{"formula": "Ag2MnBr6", "sg": "Pnnm", "xc": "r2SCAN+U+rVV10", "resistivity–mean free path product along the worst axis [×10⁻¹⁶ Ω m²]": 87.3, "spin polarization of the current [%]": 91}
{"formula": "La5Cu2Ag5", "sg": "C2/m, No. 12", "xc": "r2SCAN meta-GGA", "resistivity–mean free path product along the worst axis [×10⁻¹⁶ Ω m²]": 31.1}
{"formula": "NdAuAl", "sg": "Pnma, No. 62", "xc": "r2SCAN meta-GGA", "resistivity–mean free path product along the worst axis [×10⁻¹⁶ Ω m²]": 25.0}
{"formula": "ordered ScIn0.5Al0.5", "sg": "I4/mmm, No. 139", "xc": "r2SCAN meta-GGA", "resistivity–mean free path product along the worst axis [×10⁻¹⁶ Ω m²]": 18.3}
{"formula": "NdRhSn", "sg": "P-62m", "xc": "r2SCAN meta-GGA", "resistivity–mean free path product along the worst axis [×10⁻¹⁶ Ω m²]": 23.5}
{"formula": "Ge2SbS3", "sg": "P21/m, No. 11", "xc": "r2SCAN+rVV10", "resistivity–mean free path product along the worst axis [×10⁻¹⁶ Ω m²]": 319}
{"formula": "Y3Mg2Zn2", "sg": "C2/m, No. 12", "xc": "r2SCAN meta-GGA", "resistivity–mean free path product along the worst axis [×10⁻¹⁶ Ω m²]": 21.7}
{"formula": "Ca2TiIrO6", "sg": "P21/c, No. 14", "xc": "r2SCAN meta-GGA", "resistivity–mean free path product along the worst axis [×10⁻¹⁶ Ω m²]": 37.5, "spin polarization of the current [%]": -100}